| Compound | Symmetry | Functional | Remark | Energy of mixing from Mg6S5Se and Mg6S5Te in the C222 structure [meV/atom] |
|---|---|---|---|---|
| Mg12S10TeSe | C2 | DFT (LDA) | doubtful: it includes the strain energy of another functional's geometry | 0.884 |